Calculated properties

Task: estimate the r²SCANh result for triclinic BCd15Cu8In7MgS32 (space group P1, triclinic).
Answer: ΔH_f -0.75 eV/atom

Task: estimate the DFT-r2SCAN result for monoclinic CaMnO5Si (space group C2/c, monoclinic).
Answer: ΔH_f -2.81 eV/atom

Task: estimate the DFT-r2SCAN result for interstitial oxygen in hexagonal BHf9Re4 (space group P63/mmc, hexagonal).
Answer: O binding energy (one added atom) 5.96 eV, excess volume of the cell with one added O atom over the pristine cell 0.4 Å³ and net spin moment change of the simulation cell after inserting one oxygen atom 0.00 Bohr magnetons

Q: What does DFT-r2SCAN give for monoclinic CaLu2S5SeZr (space group Cm, monoclinic)?
A: The electronic dielectric permittivity ε_el (r2SCAN meta-GGA) is 5.87.

Q: What does r²SCAN+U give for cubic CsF12Rb3V4 (space group Im-3m, cubic)?
A: The ΔH_f is -3.06 eV/atom.

Q: What does HSE06+D3 give for WMo2Se2S16 (space group P312)?
A: The net magnetic moment μ is 0.00 μ_B/atom.

Task: estimate the DFT-PBEsol result for TiWO5 (space group P21).
Answer: compression modulus 155 GPa

Q: What does DFT-r2SCAN give for trigonal Fe8Ga (space group P-3m1, trigonal)?
A: The net magnetic moment μ is 2.26 μ_B/atom.

Q: What does DFT-r2SCAN give for monoclinic HfO8Ta2Zn (space group C2/c, monoclinic)?
A: The static dielectric constant is 22.5.

Task: estimate the DFT-r2SCAN result for monoclinic CaO2 (space group C2/c, monoclinic).
Answer: ΔH_f -2.16 eV/atom
As measured, CaO2 (tetragonal, I4/mmm) has a formation enthalpy of -659 kJ/mol.

Q: What does r²SCAN+rVV10 give for rhombohedral AlBaC (01-12) (space group R-3m, rhombohedral)?
A: The surface energy γ is 0.67 J m⁻².

Task: estimate the RPBE result for monoclinic RuTe2Y3 (space group C2/m, monoclinic).
Answer: E_ads(N) from RPBE -1.32 eV

Q: What does DFT-r2SCAN give for monoclinic B5Gd2 (1 0 0) (space group P21/c, monoclinic)?
A: The surface energy γ is 1.95 J m⁻².

Q: What does DFT-r2SCAN give for orthorhombic AlIrO8Ta2 (0 1 0) (space group Cmm2, orthorhombic)?
A: The surface energy γ is 1.22 J m⁻².

Task: estimate the DFT-r2SCAN result for rhombohedral As6C5Zr10 (space group R-3m, rhombohedral).
Answer: calculated band gap 0.00 eV

Q: What does DFT-r2SCAN give for monoclinic Ni15Sc16 (space group Pm, monoclinic) (spin-unpolarized)?
A: The ΔH_f is -0.42 eV/atom.

Q: What does DFT-r2SCAN give for orthorhombic B2GeNi6 (space group Immm, orthorhombic)?
A: The shear modulus G is 78 GPa and the modulus of elasticity in tension is 209 GPa.

Task: estimate the DFT-r2SCAN result for cubic perovskite O3PaRb (3 1 0).
Answer: surface energy γ 1.03 J m⁻²

Q: What does r²SCAN+rVV10 give for Rb4CaBiI3 (space group P4/nmm)?
A: The compression modulus is 13 GPa.

Task: estimate the the study of doping limits (r²SCAN+rVV10, against HSE06's band edges) result for Ca2SeS (space group P63/mmc).
Answer: p-type doping limit above the VBM -0.61 eV, n-type doping limit below the conduction band minimum -1.03 eV and larger of the n-type and p-type doping limits -0.61 eV

Task: estimate the DFT-r2SCAN result for tetragonal AuGa2Ti (space group P4/mmm, tetragonal).
Answer: ΔH_f -0.42 eV/atom

Q: What does HSE06+D3 give for PbIBr (space group Pca21)?
A: The net magnetic moment μ is 0.00 μ_B/atom.

Task: estimate the r²SCAN+rVV10 result for tetragonal AgAuIn2Te4 (space group I-42m, tetragonal).
Answer: volume per atom 33.2 Å³/atom

Q: What does DFT-r2SCAN give for rhombohedral AlBaHfLaO6 (space group R3, rhombohedral)?
A: The net magnetic moment μ is 0.00 μ_B/atom.

Q: What does r²SCAN+rVV10 give for monoclinic CuIn3Se5 (space group Pm, monoclinic)?
A: The ΔH_f is -0.62 eV/atom.

Q: What does DFT-r2SCAN give for orthorhombic NO5Ta2Y (space group Pnma, orthorhombic)?
A: The volume per atom is 12.2 Å³/atom.

Task: estimate the DFT-r2SCAN result for CaNdIn2As3 (space group P3m1) (remark: 4f moments left out).
Answer: net magnetic moment μ 0.00 μ_B/atom

Q: What does DFT-r2SCAN give for triclinic Ca2Hf3O8 (2 0 1) (space group P-1, triclinic)?
A: The ionization potential is 6.14 eV.

Task: estimate the DFT-HSE06 result for hexagonal Ag3S8Ta4 (space group P63mc, hexagonal).
Answer: calculated band gap 0.00 eV

Task: estimate the DFT-r2SCAN result for orthorhombic La2O32Sr29 (0 1 0) (space group Cmmm, orthorhombic).
Answer: surface energy γ 0.61 J m⁻²

Task: estimate the DFT-r2SCAN result for orthorhombic BLiS4Zn2 (space group Pmc21, orthorhombic).
Answer: compression modulus 74 GPa

Task: estimate the DFT-r2SCAN result for tetragonal Ca9O9Re (space group P4/nmm, tetragonal).
Answer: volume per atom 13.8 Å³/atom